Simulation summary

* PbVTeO₆ (P3̄1c): r²SCAN+U (on a learned potential's structures, which DFT didn't relax again where its forces were small, with any size correction from that potential's own relaxations) interstitial Cu migration barrier along the lowest-energy path 0.204 eV
* Ca₇Ti₈SnO₂₄ (Cm), no spin: HSE06 calculated band gap 2.58 eV